Simulation summary

VCa$_2$N$_3$ (space group C2/c), at a temperature of 600 K; r2SCAN meta-GGA; lattice thermal conductivity within one 100 nm grain (a) 2.0 W/(m K); lattice thermal conductivity within one 100 nm grain (b) 1.7 W/(m K); lattice thermal conductivity within one 100 nm grain (c) 1.9 W/(m K)
RhScF$_6$ (space group R$\bar{3}$), at a temperature of 300 K; r2SCAN meta-GGA; lattice thermal conductivity within one 100 nm grain (a) 5.7 W/(m K); lattice thermal conductivity within one 100 nm grain (b) 5.7 W/(m K); lattice thermal conductivity within one 100 nm grain (c) 7.8 W/(m K)